Calculated properties

PBE predicts that a neutral Hᵢ center in Al₂Ga₃InN₆ in P3m1, trigonal (36-atom cell) has a calculated width of the largest electronic gap close to E_F of 1.037 eV and a calculated E_gap (HOMO-LUMO) of 0.000 eV. PBE gives the (110) face of fcc Fe in Fm3̄m, cubic (9.9 Å film) a vacuum work function of 3.9 eV. Experimentally, Fe (γ, Fm-3m) has a work function of 4.31 eV (thermionic). PBE predicts that a (0001) film of Mg3Au (about 13 Å thick, with In for the outermost Mg) has a vacuum work function of 4.1 eV. MACE-MPA-0 (machine-learned potential) predicts that calcite-type AlBO3 in R-3c has an ω_max(Γ) of the simulation cell of 1204 cm^-1.